Calculated properties

Within r2SCAN meta-GGA, hexagonal diamond Sn is found to have an average DOS within approximately ±0.2 eV of the Fermi level of 0.029 states/eV per atom.

Li2PbSi (P6_3/mmc) (at 0.5 GPa) was studied in DFT (PBE) (remark: doubtful), where its average DOS within approximately ±0.2 eV of the Fermi level equals 0.362 states/eV per atom.

Within DFT (PBE), a sheet of CoPd5I2 is found to have an average DOS within approximately ±0.2 eV of the Fermi level of 1.098 states/eV per atom, a spin polarisation of the electronic states near the Fermi level of -57.94 % and a largest local spin magnetic moment μ_spin of 2.279 Bohr magnetons.

Ta2NbMoC4 (R3m) (on the lattice of Hf2NbMoC4) was studied in DFT (PBE), where its average DOS within approximately ±0.2 eV of the Fermi level equals 0.409 states/eV per atom.

Within DFT (PBE), Cd3AsBi (Cmme) is found to have an average DOS within approximately ±0.2 eV of the Fermi level of 0.347 states/eV per atom.

hcp Ir (P6_3/mmc) (+2% biaxial strain in the (0001) plane) was studied in LAK, where its average DOS within approximately ±0.2 eV of the Fermi level equals 1.292 states/eV per atom and its mean in-plane stress σ∥ (positive = tensile) equals 10.33 GPa.

Within AM05, SnGe6Pb (P3m1) is found to have an average DOS within approximately ±0.2 eV of the Fermi level of 0.126 states/eV per atom.

Within WC, Sn2HgSeTe2 (P-3m1) (-0.5% biaxial strain in the (0001) plane) is found to have an average DOS within approximately ±0.2 eV of the Fermi level of 0.360 states/eV per atom.